With r2SCAN, we obtain for monoclinic FeGaMnRu (space group Cm) a partial DOS of Mn 3d states at E_F per eV and Mn atom of 0.26, a partial DOS of Fe 3d states at E_F per eV and Fe atom of 0.62, a partial DOS of Ru 4d states at E_F per eV and Ru atom of 0.49, a partial DOS of Ga 4s states at E_F per eV and Ga atom of 0.017 and a partial DOS of Ga 4p states at E_F per eV and Ga atom of 0.16.

With r2SCAN, we obtain for tetragonal RhSi3Sm (space group I4mm) a partial DOS of Sm 5d states at E_F per eV and Sm atom of 0.32, a partial DOS of Rh 4d states at E_F per eV and Rh atom of 0.28 and a partial DOS of Si 3p states at E_F per eV and Si atom of 0.22.